| Crystal | Symmetry | Method | Result |
|---|---|---|---|
| trigonal TlAgPuBr₆ | P3̄1c | r2SCAN+rVV10 shifted to the HSE06 gap | refractive index at long wavelengths 2.16; electronic permittivity 4.66; refractive index at 589 nm 2.10; birefringence at long wavelengths 0.051; birefringence at 589 nm 0.059; onset of direct absorption at 1 per μm 1.16 eV |
| NaAlUO5 | C2/c | r2SCAN shifted to the HSE06 gap | refractive index at long wavelengths 1.88; electronic permittivity 3.55; refractive index at 589 nm 1.93; birefringence at long wavelengths 0.052; birefringence at 589 nm 0.065; Abbe number 25 |
| rhombohedral Y₇FeCl₁₂ | R3̄ | r2SCAN+rVV10 shifted to the HSE06 gap | refractive index at long wavelengths 2.72; electronic permittivity 7.42; refractive index at 589 nm 2.54; birefringence at long wavelengths 0.456; birefringence at 589 nm 0.273; onset of direct absorption at 1 per μm 0.57 eV |
| K3BiCl6 | P21/c | r2SCAN+rVV10 shifted to the HSE06 gap | refractive index at long wavelengths 1.76; electronic permittivity 3.09; refractive index at 589 nm 1.80; birefringence at long wavelengths 0.007; birefringence at 589 nm 0.008; Abbe number 25 |